Calculated properties

[HISS] O-vacancy defect near the interface of an amorphous Y2O3 film on amorphous SiO2, interface 1, depth 1.7 Å into a-Y2O3, 4 yttrium neighbors (remark: one site in one model; not converged with the cell's size; a lower structure may be missing; the same calculation in HSE06 missed its lab check): ε(+2/0) − E_VBM, a-Y2O3 = 4.76 eV
[r2SCAN] Mo atom inserted into amorphous ZrSiO4, charge state q = 0, arithmetic mean over cells (remark: not checked against measurements; a learned potential made the glass; charge or spin leaves the guest in some cells): migration energy barrier to a distance of 10 Å, referenced to the lowest site = 2.26 eV